Computed values

We ran rev-vdW-DF2 on Al(acac)I2 adsorbed on Al/Ni-terminated NiAl(110) (acac: acetylacetonate) and found that its minimum adsorbate–surface C–Ni distance is 2.02 Å, its minimum adsorbate–surface C–Al distance is 2.53 Å, its minimum adsorbate–surface O–Al distance is 1.89 Å, its minimum adsorbate–surface I–Ni distance is 2.87 Å, its longest C–C bond in the adsorbed species is 1.52 Å and its internal Al-O bond length of the adsorbate is 1.81 Å. When CHCHCHCHCCHC_ads on nickel (111) is calculated with rev-vdW-DF2, the minimum adsorbate–surface C–Ni distance is 1.81 Å and the longest C–C bond in the adsorbed species is 1.44 Å. We ran rev-vdW-DF2 on CH3C(N)NC(CH2)CH2 adsorbed on Ni-terminated δ-Ni2Si(100) (axes b < a < c) and found that its minimum adsorbate–surface C–Ni distance is 2.03 Å, its minimum adsorbate–surface N–Si distance is 1.72 Å, its minimum adsorbate–surface N–Ni distance is 1.92 Å, its longest C–C bond in the adsorbed species is 1.50 Å and its longest intra-adsorbate C-N bond length is 1.36 Å.